When Ge2H6 adsorbed on Si0.5Ge0.5(100)-(2×1) with the dangling bond of each dimer atom saturated by one H (1.22 nm² cell) is calculated with r²SCAN+rVV10 (remark: one random arrangement of the alloy), the change in the cell's dipole moment on adsorption (positive if its positive end points outward) is 0.00 e Å, the zero-point correction to the adsorption energy is 0.02 eV and the harmonic entropy of adsorption (250 °C, 1 bar) is -148 J/(mol K).
We ran HSE06 ΔSCF on r²SCAN+rVV10 geometries on a surface Si atom (bonded to 4 N, and to F of the adsorbate; 1.7 Å below the adsorbate-free surface's top heavy atom) beside intact adsorbed WF6 on NH2/NH-terminated a-Si3N4 (4.3 NH2 nm⁻², 4.3 NH nm⁻²) (coverage 0.86 per nm²) (remark: its lab check passed, but had no case like this; one small patch, and a learned potential made the glass; the surface is metastable, as it has a lower form; partly dissociated, with a bond stretched by over 18%) and found that its core-level Si 2p3/2 binding energy (from the vacuum level of the adsorbate-free surface, calibrated to one measured line) is 105.87 eV and its core-level Si 2p3/2 binding-energy shift (relative to the substrate's own line) is 0.60 eV.
We ran LAK on r²SCAN geometries on an O atom (bonded to 2 Ga and 1 Zn at 1.83 to 1.92 Å) in InGaZnO4 (amorphous, quench rate = 270 K/ps) (defect-free, quenched sample 3) (remark: such values missed their lab check; a learned potential made the glass) and found that its quadrupole coupling C_Q of ¹⁷O is 5.23 MHz.
We ran a collision-limit estimate on CCSD(T)//PBE0-D3(BJ) on the gas-phase reaction SiHMe(OEt)2 → SiHMe(OEt) + OEt (remark: not checked against measurements) and found that its log10 of an upper bound on the high-pressure rate constant in s⁻¹ (200 °C) is -35.3, its log10 of an upper bound on the high-pressure rate constant in s⁻¹ (300 °C) is -25.5 and its log10 of an upper bound on the high-pressure rate constant in s⁻¹ (400 °C) is -18.7.
When an O atom (bonded to 4 In; 2.44 Å from the defect) at an O vacancy holding two H (charge +2; as one H on metal and a hydroxyl; the missing O was bonded to 3 In; nearest metals In at 2.1 Å, In at 2.5 Å, Zn at 2.8 Å, In at 2.9 Å and Zn at 3.4 Å) in a-In–Ga–Zn–O with cation ratio In:Ga:Zn = 4:2:3 is calculated with DFT (r2SCAN) (remark: not checked against measurements; a learned potential made the glass; without the cell's charged background, about 0.2 eV higher per unit of positive charge; with the core hole its sign may differ), the initial-state O 1s binding-energy shift (relative to its element's mean in the defect-free film) is -0.02 eV and the initial-state O 1s binding-energy shift (relative to the same atom without the defect) is 0.70 eV.
When the reaction Al* + 3 F* + 2 CH4(g) → Al vacancy + AlF(CH3)2(g) + 2 HF(g) at a top Al atom (originally bonded to 5 F) on α-AlF3 (11-20) surface (1.39 nm² cell) is calculated with ωB97M-V//r²SCAN+rVV10 (remark: r2SCAN+rVV10 missed its lab check on which materials etch), the overall reaction energy per atom removed is 7.73 eV.
We ran PBE0-D3(BJ)//ωB97X-D3(BJ) on the gas-phase dissociative electron attachment e⁻ + WCp(CO)(NO) → W(CO)(NO) + Cp⁻ (remark: not checked against measurements; the double hybrid and the other functionals disagree; a ground state's spin is unsure) and found that its thermochemical threshold energy at 0 K is 3.26 eV.
When the reaction Cl(g) → Cl(surface) on initially bare Ge(100), with buckled dimers (p(2×2)), after adsorbing 6.3 Cl per nm² (1.28 nm² cell) is calculated with HSE06//r²SCAN+rVV10 (remark: r2SCAN+rVV10 missed its lab check on metals), the mean reaction energy (from zero up to this coverage) is -3.35 eV.